Computed values

Formula  Space group  System  Method  Remark  Surface energy per unit area [J/m²]
(100) tetragonal In<sub>3</sub>GaTe<sub>4</sub> surface  I-42m  -  RPBE  -  0.0
(1-21) triclinic Ag<sub>8</sub>BiGa<sub>7</sub>Se<sub>8</sub>S<sub>8</sub> surface  P1  -  r²SCAN  -  0.3
GaTi3N2  P63/mmc  (10-10) surface  r²SCAN  -  1.7
CuCdVO4  Cmcm  (100) surface  r²SCAN+U+rVV10  -  0.9
Sm2BeGa2O7  P-421m  (111) surface  r²SCAN  may be polar  1.4
Cu15Al4Ge  P4/mmm  (112) surface  r²SCAN  -  1.6
(001) tetragonal Li<sub>2</sub>PbGeO<sub>4</sub> surface  I-42m  -  r²SCAN+rVV10  -  0.9
(101) tetragonal LiSc<sub>3</sub>O<sub>4</sub> surface  I4/mmm  -  r²SCAN+rVV10  -  1.7
(111) orthorhombic CaAg<sub>2</sub>Ga surface  Pnma  -  r²SCAN  -  0.9
Ca2CeO4  Pbam  (101) surface  r²SCAN  -  1.0
(10-10) hexagonal YCo<sub>3</sub>Ga<sub>2</sub> surface  P6/mmm  -  r²SCAN  -  1.7
(010) monoclinic OsSbS surface  P2<sub>1</sub>/c  -  r²SCAN+rVV10  -  1.5
Sr5Rh14B10  Fmmm  (012) surface  r²SCAN  -  1.7
(100) cubic Nb<sub>3</sub>Al<sub>2</sub>N surface  P4<sub>1</sub>32  -  r²SCAN  -  2.5
(001) tetragonal Ag<sub>2</sub>MgGeSe<sub>4</sub> surface  I-4  -  r²SCAN+rVV10  may be polar  0.6
Mg3CdSe4  Pmn21  (100) surface  r²SCAN  -  0.5
(011) orthorhombic Mn<sub>13</sub>Fe<sub>3</sub> surface  Amm2  -  r²SCAN  -  1.7
(0001) trigonal Sc<sub>9</sub>Al<sub>3</sub>N<sub>2</sub> surface  P-3m1  -  r²SCAN  -  1.3
(001) orthorhombic AgBiS surface  Pnma  -  r²SCAN  perhaps lowered by a distortion  0.3
(10-14) rhombohedral Sn<sub>5</sub>Te<sub>4</sub>Se surface  R-3m  -  r²SCAN+rVV10  -  0.4
(100) monoclinic Ti<sub>3</sub>MoB<sub>4</sub> surface  Pm  -  r²SCAN  -  3.5
(11-20) hexagonal Hf<sub>5</sub>NiSb<sub>3</sub> surface  P6<sub>3</sub>/mcm  spin polarization neglected  r²SCAN+rVV10  -  1.6
Y8NbPd7Bi8  F-43m  (110) surface  r²SCAN  -  1.1
(100) monoclinic LiNd<sub>2</sub>RuO<sub>6</sub> surface  P2<sub>1</sub>/c  -  r²SCAN  -  1.2
(105) orthorhombic Ti<sub>3</sub>ON surface  Imm2  -  r²SCAN  -  1.8
Sr4InO5  I4  (100) surface  r²SCAN  -  0.6
(11-2) monoclinic Ta<sub>11</sub>PtSi<sub>24</sub> surface  C2  -  r²SCAN  -  1.9
Pt7Ga  Fm-3m  (111) surface  r²SCAN  -  1.6
(100) orthorhombic Cd<sub>3</sub>Zn<sub>2</sub>TeSe<sub>4</sub> surface  Imm2  -  r²SCAN+rVV10  -  0.4
(0001) hexagonal Zr<sub>5</sub>CuBi<sub>3</sub> surface  P6<sub>3</sub>/mcm  -  GGA-PBEsol  -  1.4
(11-22) hexagonal LaNi<sub>2</sub>Rh<sub>3</sub> surface  P6/mmm  spin polarization neglected  r²SCAN  -  2.1
(121) orthorhombic Fe<sub>5</sub>Pt<sub>6</sub>Ga surface  Immm  -  r²SCAN  -  1.9